[DFT (r2SCAN)] Mg3ZnGa2 (Cmmm): Drude plasma energy ħΩ_p = 8.96 eV, rms Fermi velocity ⟨v_F²⟩^(1/2) = 13.1 ×10⁵ m/s, ρλ = 8.34 ×10⁻¹⁶ Ω m², minimum unscreened plasma frequency = 8.79 eV, largest principal value of ω_p = 9.10 eV, ρ × λ (best axis) = 7.94 ×10⁻¹⁶ Ω m²
[r²SCAN+U shifted to the HSE06 gap] MgFeF5 (C2/c): E_onset (direct absorption, α = 1/μm) = 5.10 eV, calculated absorption threshold measured from the band-gap energy = 0.06 eV, E_onset (direct absorption, α = 10/μm) = 5.81 eV, α_dir(589 nm) = 0.00 per μm, limiting efficiency of a 0.5-micrometre-thick solar cell based on the direct absorption spectrum = 0.0 %